Calculated properties

- Ta4NbGeB2 in I4/mcm: r2SCAN number of electrons in occupied 5d states per Ta atom 4.0, occupied Ta 5d band centre relative to E<sub>F</sub> -2.38 eV, number of electrons in occupied 4d states per Nb atom 4.3, occupied Nb 4d band centre relative to E<sub>F</sub> -2.45 eV, number of electrons in occupied 4s states per Ge atom 1.2, occupied Ge 4s band centre relative to E<sub>F</sub> -9.83 eV
- TlGaOS in Pca2<sub>1</sub>: r2SCAN+rVV10 number of electrons in occupied 6s states per Tl atom 1.8, DOS-weighted average of E − E<sub>VBM</sub> over occupied Tl 6s states -4.28 eV, number of electrons in occupied 6p states per Tl atom 0.9, DOS-weighted average of E − E<sub>VBM</sub> over occupied Tl 6p states -2.76 eV, number of electrons in occupied 4s states per Ga atom 0.7, DOS-weighted average of E − E<sub>VBM</sub> over occupied Ga 4s states -7.65 eV
- KH7C3O3 in C2/m: r2SCAN+rVV10 number of electrons in occupied 3p states per K atom 6.0, DOS-weighted average of E − E<sub>VBM</sub> over occupied K 3p states -11.87 eV, number of electrons in occupied 1s states per H atom 0.6, DOS-weighted average of E − E<sub>VBM</sub> over occupied H 1s states -5.43 eV, number of electrons in occupied 2p states per C atom 2.6, DOS-weighted average of E − E<sub>VBM</sub> over occupied C 2p states -5.54 eV
- PrNi<sub>3</sub>In<sub>6</sub> in Pmmn: r2SCAN number of electrons in occupied 5p states per In atom 2.1, occupied In 5p band centre relative to E<sub>F</sub> -3.29 eV